Formula; Space group; Case; Method; Result
CoBaAsO6; P312, trigonal; in the BaRhAsO6 lattice; r2SCAN meta-GGA; frequency of the lowest Γ-point optical mode (negative values denote imaginary frequencies) 83.87 1/cm
Pt2Ge; I4/mmm, tetragonal; in the Pt2Si lattice; LAK; "density of electronic states g(E) within roughly 0.2 eV on either side of the Fermi level 0.237 states/eV per atom; mean Fermi velocity ⟨vF⟩ 11.21 10⁵ m/s"
MgNi2In; P4/mmm; -; HSE06 hybrid DFT; elastic Debye temperature θD 328.0 K
CuIrWMo; F222, orthorhombic; -; vdW-DF-C09; density of electronic states g(E) within roughly 0.4 eV on either side of the Fermi level 0.934 states/eV per atom
Nb2Ta2Hf; C2/m, monoclinic; -; optB88-vdW; density of electronic states g(E) within roughly 0.2 eV on either side of the Fermi level 1.456 states/eV per atom
Ir3Mg; Imm2, orthorhombic; -; MS-B86bl; "density of electronic states g(E) within roughly 0.2 eV on either side of the Fermi level 0.460 states/eV per atom; mean Fermi velocity ⟨vF⟩ 5.518 10⁵ m/s"
Ir3Zn; Pmmm; -; HISS; "density of electronic states g(E) within roughly 0.2 eV on either side of the Fermi level 0.506 states/eV per atom; mean Fermi velocity ⟨vF⟩ 5.395 10⁵ m/s"
Co2CdP2; I4/mmm, tetragonal; -; HSE06 hybrid DFT; computed bandgap energy 0.00 eV
YInSc2N4; Cmmm, orthorhombic; -; GGA-PBEsol; atomic volume 12.3 Å³/atom
Au3Cr; Pm-3m, cubic; -; SevenNet-l3i5 (machine-learned potential); frequency of the lowest Γ-point optical mode (negative values denote imaginary frequencies) 53.26 1/cm
AlIn2Sc2N5; R3m, rhombohedral; at p = 4 GPa; r2SCAN meta-GGA; "frequency of the lowest Γ-point optical mode (negative values denote imaginary frequencies) 89.54 1/cm; ⟨ε∞⟩ 7.549; direction-averaged n(0) 2.748; birefringence Δn (ne − no) -0.030"
Au3Zn; I4/mmm; -; r2SCAN meta-GGA; "resistivity–mean free path product in the basal plane 9.523 10⁻¹⁶ Ω m²; ρλ along the c-axis 8.111 10⁻¹⁶ Ω m²"